Task: estimate the r2SCAN result for a neutral vacancy on the Pt sublattice in tetragonal TiCo2Pt (space group P4/mmm, #123) (32-atom supercell).
Answer: DOS within ~0.4 eV of EF 0.560 states/eV per atom, spin polarization around the Fermi energy -78.35 %, net μ_spin per cell 14.24 Bohr magnetons and highest spin moment of any atom 1.397 Bohr magnetons

Task: estimate the r2SCAN result for Zn substituting for Al (11-fold site) in ZrPdAl5 (space group P4/mmm) (1 in 20).
Answer: DOS within ~0.4 eV of EF 0.339 states/eV per atom

Q: What does PBEsol give for tetragonal Ba2Au (space group I4/mcm, #140)?
A: The DOS within ~0.4 eV of EF is 1.017 states/eV per atom.

Task: estimate the PBEsol result for trigonal BaLaAl2Ge2 (space group P-3m1, #164).
Answer: DOS within ~0.4 eV of EF 0.462 states/eV per atom

Task: estimate the PBEsol result for Ti2AlN (space group P63/mmc).
Answer: DOS within ~0.4 eV of EF 0.442 states/eV per atom

Q: What does r2SCAN give for a neutral C vacancy in Sc2Mn2CSi2 (space group I4/mmm) (35-atom cell) (remark: doubtful)?
A: The DOS within ~0.4 eV of EF is 0.644 states/eV per atom, the spin polarization around the Fermi energy is 3.69 %, the net μ_spin per cell is 4.969 Bohr magnetons and the highest spin moment of any atom is 2.458 Bohr magnetons.

Q: What does r²SCAN+rVV10 give for I at the S position (site 1 of 4) in 6R-TaS2 (I doping level: 25%)?
A: The DOS within ~0.4 eV of EF is 0.527 states/eV per atom.

Q: What does HSE06 give for Co at the Pd position (next to 6 Au, 2 Cr and 4 Pd) in monoclinic CrPd3Au2 (space group P2/m, #10) (1 out of 12)?
A: The DOS within ~0.4 eV of EF is 0.322 states/eV per atom, the spin polarization around the Fermi energy is -4.72 %, the net μ_spin per cell is 2.902 Bohr magnetons and the highest spin moment of any atom is 3.904 Bohr magnetons.